harmonic transition-state theory on rev-vdW-DF2 gives the reaction CH2CHCC* → CHCHCC* + H* on Al-terminated Ni2Al3(10-11) (remark: this method missed its lab check on barriers) a base-10 logarithm of the forward reaction rate constant in s⁻¹ at 200 °C of 0.5, a base-10 logarithm of the forward reaction rate constant in s⁻¹ at 300 °C of 2.7, a base-10 logarithm of the forward reaction rate constant in s⁻¹ at 400 °C of 4.3 and a base-10 logarithm of the per-site reverse rate constant in s⁻¹ at 300 °C and unit coverages of 3.4.